Boltzmann equation in r²SCAN predicts that orthorhombic Cs$_{2}$LiBiO$_{3}$ in Pnma has an off-diagonal fraction κ$_{OD}$/κ$_{L}$ at 300 K (BTE, r2SCAN) of 29.00 %, a κ$_{ph}$ anisotropy ratio (max/min, 300 K, r2SCAN-BTE) of 3.31, a minimum principal component of κ$_{ph}$(300 K) from the BTE at the r²SCAN level of 0.33 W/mK, an average relative linewidth ⟨Γ/ω⟩ at 300 K from the r2SCAN phonon Boltzmann equation of 7.50 % and an isotropic average of the lattice thermal conductivity at 300 K at the r2SCAN level of 0.65 W/mK. rev-vdW-DF2 gives rhombohedral Bi$_{3}$PTe$_{2}$Br$_{2}$ in R3m a ρ of 6.92 g cm⁻³. r2SCAN gives orthorhombic AlN (aluminum nitride) in Pnnm a ΔE$_{f}$ of -1.61 eV atom⁻¹. As measured, AlN (P63mc) has a formation enthalpy of -76.5 kcal/mol (298 K). r2SCAN predicts that the (150) surface of TaB in Cmcm has an E$_{surf}$ of 3.68 J/m2. r2SCAN gives a cubic LiSbSe$_{2}$(331) slab in Fd-3m (remark: perhaps lowered by a distortion) an E$_{surf}$ of 0.31 J/m2. perturbation theory (r²SCAN) gives monoclinic MgCdSb$_{2}$ in P2$_{1}$/c (temperature: 600, bands: hse06, carriers: electrons, doping: 19) an electronic dielectric constant supplied to AMSET of 15.5. HSE06 gives tetragonal BaZn$_{2}$N$_{2}$ in I4$_{1}$/amd a computed E$_{g}$ of 1.89 eV. r²SCAN+rVV10 predicts that Ba4PbBi5 in Pmmm has a ΔE$_{f}$ of -0.92 eV atom⁻¹.